Computed values

With DFT-HSE06, we obtain for the Hg3S2Te(010) surface (Cc, monoclinic) (13.0 Å film) a theoretical E_gap of 1.05 eV.
Calculations on Te substituting for S (site 1 of 6) in BiAs3S6 (P21/m) (1 in 24) with r²SCAN+D3(BJ) yield an a of 11.39 Å, a unit cell dimension b of 3.717 Å, a lattice constant c of 11.62 Å, an average distance from the dopant site to its 3 nearest neighbors of 2.763 Å and a relative change in volume per atom of 2.504 %.
Calculations on the (010) surface of K2TlBr3 (Immm) (6.5 Å film) with DFT-PBEsol yield an EA of 1.63 eV.
With DFT (LDA), we obtain for MgFe3C (Pm-3m, cubic) a total magnetic moment per atom of 0.80 Bohr magnetons per atom.
Calculations on Sc4AsP2Se (P4/mmm, tetragonal) with DFT-PBEsol yield an electronic DOS in a window of about ±0.4 eV centered on the Fermi energy of 0.240 states/eV per atom, a modulus of rigidity (Hill average) of 65.22 GPa, a Hill-averaged Young's modulus of 160.7 GPa, a frequency of the highest optical mode at Γ in the computed cell of 306.2 cm^-1, a Sc4As3Se–Sc4P3Se mixing energy (Pm-3m endmembers as reference) of 5.990 meV atom⁻¹ and a ν (Hill average) of 0.232.
With r²SCAN+rVV10, we obtain for Ru substituting for Ti (7-fold site) in Ti5Se4 (I4/m) (1 in 15) an electronic DOS in a window of about ±0.4 eV centered on the Fermi energy of 0.669 states/eV per atom.
Calculations on a two-dimensional (2D) nanosheet of OsOCl2 (Immm, orthorhombic) (3 layers) with HSE06+D3(BJ) (remark: doubtful) yield a work function Φ of 5.35 eV.
With rev-vdW-DF2, we obtain for the Sc3Se2S2(110) surface (C2/m, monoclinic) (3.5 Å film) (remark: doubtful: a missing or small moment may come from starting with too little spin, or none) an electronic DOS in a window of about ±0.2 eV centered on the Fermi energy of 0.811 states/eV per atom.
Calculations on a neutral Co vacancy in La9Co2Sn3 (P-3m1) (28-atom cell, from the pure elements) with DFT (LDA) (remark: doubtful: it includes the strain energy of another functional's geometry) yield a defect formation enthalpy ΔH_f of 0.20 eV.
Calculations on the BaPdNiGa(11-20) surface (R3m, rhombohedral) (4.3 Å film) with vdW-DF-cx (remark: doubtful: it includes the strain energy of another functional's geometry) yield a surface energy σ of 1.11 J/m².
Calculations on neutral Ga_As (next to 2 Ga and 2 In) in InGa2AlAs4 (Amm2, orthorhombic) (64-atom cell, from the pure elements) with SevenNet-l3i5 (machine-learned potential) yield a defect formation enthalpy ΔH_f of 1.26 eV.
Calculations on the LaRuCoB2(100) surface (I-4m2, tetragonal) (11.3 Å film) with DFT-HSE06 yield an electronic DOS in a window of about ±0.2 eV centered on the Fermi energy of 0.336 states/eV per atom.
Calculations on a two-dimensional (2D) nanosheet of CaC12 (P6/mmm, hexagonal) (1 layer) with HSE12s yield an electronic DOS in a window of about ±0.2 eV centered on the Fermi energy of 0.161 states/eV per atom.
With DFT-PBEsol, we obtain for Mg2Zn2CdO5 (Imm2) (remark: doubtful) a m_h* (harmonic average over directions) of 0.673 m0.
With GAM, we obtain for Ga_Al (15-fold site) in Fe3Al2Si3 (P-1, triclinic) (1 in 8) a substitution energy E_sub of 0.09 eV.
With DFT-r2SCAN, we obtain for the Sc5C(11-20) surface (R-3m, rhombohedral) (9.8 Å film) a theoretical E_gap of 0.00 eV.
Calculations on Mn2CoNi12 (C2/m, monoclinic) with MEAM (force field) yield a bulk elastic modulus of 182 GPa.
Calculations on neutral V_Cs in Cs2NaCrF6 (Fm-3m, cubic) (40-atom cell) with DFT (LDA) yield a cell spin magnetic moment of 11 Bohr magnetons and a max. atomic spin moment m_s of 2.716 Bohr magnetons.
With PET-MAD-S 1.6 (machine-learned potential), we obtain for the Ti3VAl2N2(11-20) surface (P3m1, trigonal) (4.4 Å film) a surface energy σ of 2.40 J/m².
With DFT-PBEsol, we obtain for Bi substituting for As (site 1 of 2) in Y8SiAs4S3 (R-3m) (1 in 8) a substitution energy E_sub of 1.81 eV.
With SevenNet-l3i5 (machine-learned potential), we obtain for the (11-20) surface of ThCu2P2 (P-3m1) (7.9 Å film) a surface energy σ of 0.86 J/m².
With SevenNet-l3i5 (machine-learned potential), we obtain for the BaZnOS(100) surface (Pca21, orthorhombic) (6.2 Å film) a surface energy σ of 0.30 J/m².
With DFT-r2SCAN, we obtain for the BaSrPdAl(11-20) surface (R3m, rhombohedral) (8.8 Å film) a theoretical E_gap of 0.00 eV.
With DFT-HSE06, we obtain for Pd5SnAs2 (Immm, orthorhombic) a ΔH_f of -0.54 eV/atom.
With DFT-PBEsol, we obtain for Sn_Sb in GaAl3Sb4 (I-42m, tetragonal) (1 in 20) (remark: doubtful) a substitution energy E_sub of 0.91 eV.
Calculations on a two-dimensional (2D) nanosheet of Hf2SnS5Se with MS-B86bl yield an E_vac − E_VBM of 6.32 eV.
With r²SCAN+rVV10, we obtain for neutral Mo_Se (next to 3 Mo) in WMo3S4Se4 (Pmm2, orthorhombic) (24-atom cell) a theoretical energy separation between the highest filled and lowest empty states of 0.159 eV.
Calculations on MAX-phase V2GaC with DFT (LDA) yield an electronic DOS in a window of about ±0.4 eV centered on the Fermi energy of 0.584 states/eV per atom.
Calculations on the BaSe2S(100) surface (P-421m, tetragonal) (3.5 Å film) with HSE03 yield a theoretical minimum direct band gap of 1.468 eV.
Calculations on the (110) surface of La2ScZn (P4mm) (7.5 Å film) with DFT-r2SCAN yield an electronic DOS in a window of about ±0.2 eV centered on the Fermi energy of 1.159 states/eV per atom.
Calculations on NbPd6Zn (P4/mmm, tetragonal) with DFT-PBEsol yield an electronic DOS in a window of about ±0.4 eV centered on the Fermi energy of 0.499 states/eV per atom.
With AM05+SOC, we obtain for AuCu3-type UAl3 (remark: not the ground state) an electronic DOS in a window of about ±0.4 eV centered on the Fermi energy of 1.540 states/eV per atom, a max. atomic spin moment m_s of 1.477 Bohr magnetons and a highest atom-resolved orbital moment m_L in absolute value of 1.587 Bohr magnetons.